Computed values

According to r2SCAN + T-matrix and Boltzmann transport, Mn_Si in 3C-silicon carbide [F-43m, No. 216] (charge +1, 2 unpaired electrons, no free-carrier scattering, 1e20 defects/cm³) (remark: this method missed its lab check on dopants that give free carriers; leaves out scattering by the defect's spin or reorientation) has a mean phonon-defect scattering rate at 2 THz (mass perturbation only) of 0.065 ns⁻¹, a mean phonon-defect scattering rate at 3 THz (mass perturbation only) of 0.39 ns⁻¹, a mean phonon-defect scattering rate at 4 THz (mass perturbation only) of 1.6 ns⁻¹, a mean phonon-defect scattering rate at 6 THz (mass perturbation only) of 19 ns⁻¹, a mean phonon-defect scattering rate at 8 THz (mass perturbation only) of 95 ns⁻¹ and a mean phonon-defect scattering rate at 12 THz (mass perturbation only) of 40 ns⁻¹.